DFT results

scalar-relativistic r²SCAN predicts that a pair of neutral V and Bi atoms in vacuum (putative electronic ground state) has a highest occupied orbital energy (0.7 Å apart) of -4.58 eV, a highest occupied orbital energy (0.8 Å apart) of -4.77 eV, a highest occupied orbital energy (0.9 Å apart) of -4.96 eV, a highest occupied orbital energy (1 Å apart) of -4.97 eV, a highest occupied orbital energy (1.1 Å apart) of -4.28 eV and a highest occupied orbital energy (1.2 Å apart) of -4.74 eV.
scalar-relativistic r²SCAN predicts that an isolated pair of neutral Kr and Re atoms (lowest electronic state found) has a highest occupied orbital energy (3.75 Å apart) of -4.79 eV.
scalar-relativistic r²SCAN gives a pair of neutral Al and Br atoms in vacuum (putative electronic ground state) a highest occupied orbital energy (1.1 Å apart) of -3.78 eV, a highest occupied orbital energy (1.2 Å apart) of -4.10 eV, a highest occupied orbital energy (1.3 Å apart) of -4.37 eV, a highest occupied orbital energy (1.4 Å apart) of -4.57 eV, a highest occupied orbital energy (1.5 Å apart) of -4.74 eV and a highest occupied orbital energy (1.6 Å apart) of -4.90 eV.
scalar-relativistic r²SCAN predicts that a pair of neutral H and Mo atoms in vacuum (putative electronic ground state) has a highest occupied orbital energy (1.2 Å apart) of -4.65 eV, a highest occupied orbital energy (1.3 Å apart) of -4.75 eV and a highest occupied orbital energy (1.4 Å apart) of -4.84 eV.
scalar-relativistic r²SCAN predicts that a pair of neutral F and Ge atoms in vacuum (putative electronic ground state) has a highest occupied orbital energy (0.45 Å apart) of -3.69 eV, a highest occupied orbital energy (0.5 Å apart) of -4.10 eV, a highest occupied orbital energy (0.6 Å apart) of -3.46 eV, a highest occupied orbital energy (0.7 Å apart) of -3.47 eV, a highest occupied orbital energy (0.8 Å apart) of -3.33 eV and a highest occupied orbital energy (0.9 Å apart) of -2.97 eV.
scalar-relativistic r²SCAN gives a pair of neutral He and Pb atoms in vacuum (putative electronic ground state) a highest occupied orbital energy (1.4 Å apart) of -4.38 eV, a highest occupied orbital energy (1.5 Å apart) of -4.32 eV, a highest occupied orbital energy (1.6 Å apart) of -4.26 eV, a highest occupied orbital energy (1.8 Å apart) of -4.20 eV, a highest occupied orbital energy (2 Å apart) of -4.18 eV and a highest occupied orbital energy (2.2 Å apart) of -4.17 eV.
scalar-relativistic r²SCAN gives an isolated pair of neutral Si and Os atoms (lowest electronic state found) a highest occupied orbital energy (0.6 Å apart) of -4.52 eV, a highest occupied orbital energy (0.7 Å apart) of -4.78 eV, a highest occupied orbital energy (0.8 Å apart) of -4.48 eV, a highest occupied orbital energy (0.9 Å apart) of -4.36 eV, a highest occupied orbital energy (1 Å apart) of -4.37 eV and a highest occupied orbital energy (1.1 Å apart) of -4.41 eV.
scalar-relativistic r²SCAN gives a pair of neutral Zn and Pb atoms in vacuum (putative electronic ground state) a highest occupied orbital energy (1.4 Å apart) of -5.63 eV, a highest occupied orbital energy (1.5 Å apart) of -5.58 eV, a highest occupied orbital energy (1.6 Å apart) of -5.38 eV, a highest occupied orbital energy (1.8 Å apart) of -5.07 eV, a highest occupied orbital energy (2 Å apart) of -4.82 eV and a highest occupied orbital energy (2.2 Å apart) of -4.61 eV.
scalar-relativistic r²SCAN predicts that an isolated pair of neutral Sc and Au atoms (lowest electronic state found) has a highest occupied orbital energy (0.7 Å apart) of -3.85 eV, a highest occupied orbital energy (0.8 Å apart) of -3.73 eV, a highest occupied orbital energy (0.9 Å apart) of -3.81 eV, a highest occupied orbital energy (1 Å apart) of -3.87 eV, a highest occupied orbital energy (1.1 Å apart) of -3.85 eV and a highest occupied orbital energy (1.2 Å apart) of -3.75 eV.
scalar-relativistic r²SCAN gives a pair of neutral Zn and Se atoms in vacuum (putative electronic ground state) a highest occupied orbital energy (1.2 Å apart) of -7.20 eV, a highest occupied orbital energy (1.3 Å apart) of -6.92 eV, a highest occupied orbital energy (1.4 Å apart) of -6.68 eV, a highest occupied orbital energy (1.5 Å apart) of -6.48 eV, a highest occupied orbital energy (1.6 Å apart) of -6.30 eV and a highest occupied orbital energy (1.8 Å apart) of -5.99 eV.
scalar-relativistic r²SCAN predicts that an isolated system of two neutral scandium atoms (putative electronic ground state) has a highest occupied orbital energy (1.1 Å apart) of -3.26 eV, a highest occupied orbital energy (1.2 Å apart) of -2.61 eV, a highest occupied orbital energy (1.3 Å apart) of -2.23 eV, a highest occupied orbital energy (1.4 Å apart) of -2.03 eV, a highest occupied orbital energy (1.5 Å apart) of -1.96 eV and a highest occupied orbital energy (1.6 Å apart) of -2.83 eV.
scalar-relativistic r²SCAN predicts that a pair of neutral Kr and Tc atoms in vacuum (putative electronic ground state) has a highest occupied orbital energy (0.7 Å apart) of -4.93 eV, a highest occupied orbital energy (0.8 Å apart) of -5.24 eV, a highest occupied orbital energy (0.9 Å apart) of -5.09 eV, a highest occupied orbital energy (1 Å apart) of -4.58 eV, a highest occupied orbital energy (1.1 Å apart) of -4.87 eV and a highest occupied orbital energy (1.2 Å apart) of -4.55 eV.
scalar-relativistic r²SCAN predicts that a pair of neutral Co and Mo atoms in vacuum (putative electronic ground state) has a highest occupied orbital energy (0.25 Å apart) of -3.80 eV, a highest occupied orbital energy (0.3 Å apart) of -4.46 eV, a highest occupied orbital energy (0.35 Å apart) of -4.04 eV, a highest occupied orbital energy (0.4 Å apart) of -3.46 eV, a highest occupied orbital energy (0.45 Å apart) of -3.50 eV and a highest occupied orbital energy (0.5 Å apart) of -3.41 eV.
scalar-relativistic r²SCAN gives a pair of neutral Cu and Ir atoms in vacuum (putative electronic ground state) a highest occupied orbital energy (0.8 Å apart) of -4.98 eV, a highest occupied orbital energy (0.9 Å apart) of -4.87 eV, a highest occupied orbital energy (1 Å apart) of -4.75 eV, a highest occupied orbital energy (1.1 Å apart) of -4.64 eV, a highest occupied orbital energy (1.2 Å apart) of -4.55 eV and a highest occupied orbital energy (1.3 Å apart) of -4.51 eV.
scalar-relativistic r²SCAN predicts that an isolated pair of neutral Cr and Xe atoms (lowest electronic state found) has a highest occupied orbital energy (0.3 Å apart) of -6.19 eV, a highest occupied orbital energy (0.35 Å apart) of -5.08 eV, a highest occupied orbital energy (0.4 Å apart) of -5.46 eV, a highest occupied orbital energy (0.45 Å apart) of -5.09 eV, a highest occupied orbital energy (0.5 Å apart) of -4.00 eV and a highest occupied orbital energy (0.6 Å apart) of -4.08 eV.
scalar-relativistic r²SCAN predicts that a pair of neutral Se and Rh atoms in vacuum (putative electronic ground state) has a highest occupied orbital energy (0.7 Å apart) of -4.99 eV, a highest occupied orbital energy (0.8 Å apart) of -5.48 eV, a highest occupied orbital energy (0.9 Å apart) of -5.30 eV, a highest occupied orbital energy (1 Å apart) of -4.66 eV, a highest occupied orbital energy (1.1 Å apart) of -5.06 eV and a highest occupied orbital energy (1.2 Å apart) of -4.95 eV.
scalar-relativistic r²SCAN gives a pair of neutral Si and Ag atoms in vacuum (putative electronic ground state) a highest occupied orbital energy (0.5 Å apart) of -6.41 eV, a highest occupied orbital energy (0.6 Å apart) of -6.31 eV, a highest occupied orbital energy (0.7 Å apart) of -6.64 eV, a highest occupied orbital energy (0.8 Å apart) of -5.64 eV, a highest occupied orbital energy (0.9 Å apart) of -5.45 eV and a highest occupied orbital energy (1 Å apart) of -5.53 eV.
scalar-relativistic r²SCAN predicts that a pair of neutral Mg and Hf atoms in vacuum (putative electronic ground state) has a highest occupied orbital energy (0.25 Å apart) of -4.65 eV, a highest occupied orbital energy (0.3 Å apart) of -3.47 eV, a highest occupied orbital energy (0.35 Å apart) of -3.54 eV, a highest occupied orbital energy (0.4 Å apart) of -3.70 eV, a highest occupied orbital energy (0.45 Å apart) of -3.84 eV and a highest occupied orbital energy (0.5 Å apart) of -3.73 eV.
scalar-relativistic r²SCAN gives a pair of neutral Hf and Ir atoms in vacuum (putative electronic ground state) a highest occupied orbital energy (1 Å apart) of -3.54 eV, a highest occupied orbital energy (1.1 Å apart) of -3.42 eV, a highest occupied orbital energy (1.2 Å apart) of -3.28 eV, a highest occupied orbital energy (1.3 Å apart) of -3.45 eV, a highest occupied orbital energy (1.4 Å apart) of -3.50 eV and a highest occupied orbital energy (1.5 Å apart) of -3.55 eV.
scalar-relativistic r²SCAN gives a pair of neutral Hg and Tl atoms in vacuum (putative electronic ground state) a highest occupied orbital energy (1 Å apart) of -6.78 eV, a highest occupied orbital energy (1.1 Å apart) of -6.01 eV, a highest occupied orbital energy (1.2 Å apart) of -5.06 eV, a highest occupied orbital energy (1.3 Å apart) of -4.80 eV, a highest occupied orbital energy (1.4 Å apart) of -5.16 eV and a highest occupied orbital energy (1.5 Å apart) of -4.81 eV.
scalar-relativistic r²SCAN gives a pair of neutral Mo and Xe atoms in vacuum (putative electronic ground state) a highest occupied orbital energy (0.8 Å apart) of -4.01 eV, a highest occupied orbital energy (0.9 Å apart) of -3.46 eV, a highest occupied orbital energy (1 Å apart) of -3.97 eV, a highest occupied orbital energy (1.1 Å apart) of -4.11 eV, a highest occupied orbital energy (1.2 Å apart) of -4.63 eV and a highest occupied orbital energy (1.3 Å apart) of -4.87 eV.
scalar-relativistic r²SCAN predicts that a pair of neutral C and Cu atoms in vacuum (putative electronic ground state) has a highest occupied orbital energy (0.125 Å apart) of -6.65 eV, a highest occupied orbital energy (0.15 Å apart) of -6.33 eV, a highest occupied orbital energy (0.2 Å apart) of -5.86 eV, a highest occupied orbital energy (0.25 Å apart) of -5.80 eV, a highest occupied orbital energy (0.3 Å apart) of -5.89 eV and a highest occupied orbital energy (0.35 Å apart) of -5.96 eV.
scalar-relativistic r²SCAN gives an isolated pair of neutral F and Ne atoms (lowest electronic state found) a highest occupied orbital energy (1.3 Å apart) of -6.45 eV, a highest occupied orbital energy (1.4 Å apart) of -8.31 eV, a highest occupied orbital energy (1.5 Å apart) of -9.55 eV, a highest occupied orbital energy (1.6 Å apart) of -9.81 eV, a highest occupied orbital energy (1.8 Å apart) of -10.21 eV and a highest occupied orbital energy (2 Å apart) of -10.47 eV.
scalar-relativistic r²SCAN gives a pair of neutral Li and Ge atoms in vacuum (putative electronic ground state) a highest occupied orbital energy (0.7 Å apart) of -5.39 eV, a highest occupied orbital energy (0.8 Å apart) of -5.20 eV, a highest occupied orbital energy (0.9 Å apart) of -5.00 eV, a highest occupied orbital energy (1 Å apart) of -4.81 eV, a highest occupied orbital energy (1.1 Å apart) of -4.60 eV and a highest occupied orbital energy (1.2 Å apart) of -4.41 eV.